| Formula | Case | Functional | Calculated E_LUMO − E_HOMO of the thin slab before the step (surface states counted) [eV] | Calculated E_LUMO − E_HOMO of the thin slab in the TS configuration (surface states counted) [eV] | Calculated final-state band gap Eg of the thin slab (with surface states, without any gas-phase product) [eV] |
|---|---|---|---|---|---|
| (NH2 + H)/AlN(10-10) at a coverage of one NH2 on each surface Al and one H on each surface N | reaction N-AlMe2* + H → N-AlMe(CH2)* + H2 (hydrogen abstraction by a radical; following N-H* + AlMe3 → N-AlMe2* + CH4; the grafted Al is bonded to one N and one NH2 of the surface), cell area 0.93 nm² | r²SCAN+rVV10 | 4.17 | 2.34 | 2.83 |